At the HSE06 hybrid DFT level, the (010) surface of Hg2Zn3S4Se (Imm2) (5.9 Å film) shows an ionization potential of 5.86 eV.